Calculated properties

MgPb4Se5 (No. 71) | PBEsol | Debye temperature from elastic wave velocities 213.0 K
CaAlSbO (No. 186) | PBEsol | Debye temperature from elastic wave velocities 343.0 K
Ag3SF (No. 146) | PBEsol | Debye temperature from elastic wave velocities 180.1 K
B3N2P (No. 44) | PET-MAD-S 1.6 (machine-learned potential) | Debye temperature from elastic wave velocities 1394 K
TlInS2 (No. 160) | r²SCAN | Debye temperature from elastic wave velocities 221.8 K
BeZn2Ge3As6 (C2) | PBEsol | Debye temperature from elastic wave velocities 340.5 K
MgAg2SnS4 (No. 111) | SOGGA | Debye temperature from elastic wave velocities 217.1 K
CsAgTe (No. 194) | PBEsol | Debye temperature from elastic wave velocities 163.6 K